First-principles data

amorphous InGaZnO4 (cooled at 270 K/ps), Ga atom (bonded to 5 O; to 4 O without the defect; 3.30 Å from the defect) at an O vacancy (charge 0; the missing O was bonded to 2 In, 1 Ga and 1 Zn; nearest metals Zn at 1.8 Å, In at 1.9 Å, In at 2.7 Å, Ga at 3.3 Å and Ga at 3.5 Å); r²SCAN (remark: not checked against measurements; a learned potential made the glass; includes a lasting rearrangement of the glass; with the core hole its sign may differ); initial-state Ga 1s core-level binding energy shift relative to the Ga average in the defect-free film: 0.12 eV; change in the atom's initial-state Ga 1s binding energy on introducing the defect: -0.11 eV